Sr2SnO4 (Cmce), substitutional Hf impurity at the Sr site, 1 in 8
functional: HSE06
remark: doubtful: a label or description may not fit the structure that was computed
mean distance between the dopant and its 8 nearest neighbours: 2.413 Å

scheelite ZrGeO4, substitutional Rh impurity at the Zr site, 1 in 8
functional: r2SCAN
remark: doubtful: the cells may differ in a second way, such as a distortion that only some of them made, so their differences needn't come from the stated change
mean distance between the dopant and its 8 nearest neighbours: 2.241 Å

Fe11Si5 (Pm-3m), substitutional Cd impurity at the Fe site (next to 8 Fe), 1 in 22
functional: r2SCAN
mean distance between the dopant and its 8 nearest neighbours: 2.508 Å
per-atom volume change ΔV/V0: 7.151 %

KBrF4 (I4/mcm), substitutional Na impurity at the K site, 1 in 4
functional: r2SCAN
remark: doubtful
mean distance between the dopant and its 8 nearest neighbours: 2.553 Å

tetragonal PbTiO3 (P4mm), Rh substituting for Pb, 1 in 8
functional: r2SCAN
remark: doubtful: a label or description may not fit the structure that was computed
mean distance between the dopant and its 8 nearest neighbours: 2.440 Å

InGeI3 (Cmcm), Mn substituting for In, 1 in 6
functional: r2SCAN
remark: doubtful: a label or description may not fit the structure that was computed
mean distance between the dopant and its 8 nearest neighbours: 3.259 Å

BaSrGeO4 (P21/m), substitutional La impurity at the Ba site, 25% La
functional: r2SCAN
remark: doubtful: the result may have an error that comes from the set-up or the analysis
mean distance between the dopant and its 8 nearest neighbours: 2.698 Å

Ba5Bi2O2 (C2/m), substitutional Sn impurity at the Bi site, 1 in 8
functional: r2SCAN
remark: doubtful: the result may have an error that comes from the set-up or the analysis
mean distance between the dopant and its 8 nearest neighbours: 3.765 Å

β-Ba2TiO4, substitutional Lu impurity at the Ba site (8-fold site), 1 in 8
functional: HSE06
mean distance between the dopant and its 8 nearest neighbours: 2.429 Å
per-atom volume change ΔV/V0: -6.036 %

purple plague (AuAl2) (Fm-3m), Hf substituting for Au, 6.25% Hf
functional: r2SCAN
mean distance between the dopant and its 8 nearest neighbours: 2.880 Å
per-atom volume change ΔV/V0: 0.704 %

HfSiO4 (I41/amd), substitutional Re impurity at the Hf site, 1 in 8
functional: PBEsol
remark: doubtful: the result may have an error that comes from the set-up or the analysis
mean distance between the dopant and its 8 nearest neighbours: 2.183 Å

Sr5BiAs2 (Fmmm), substitutional Zn impurity at the As site, 1 in 8
functional: r2SCAN
remark: doubtful: the result may have an error that comes from the set-up or the analysis
mean distance between the dopant and its 8 nearest neighbours: 3.271 Å

PbSe2 (I4/mcm), substitutional Ir impurity at the Pb site, 1 in 8
functional: r2SCAN
mean distance between the dopant and its 8 nearest neighbours: 2.857 Å
per-atom volume change ΔV/V0: -1.484 %

tetragonal perovskite SrHfO3, substitutional Rh impurity at the Sr site, 1 in 6
functional: PBEsol
remark: doubtful: the cell, or its vacuum, may be too small for this result
mean distance between the dopant and its 8 nearest neighbours: 2.615 Å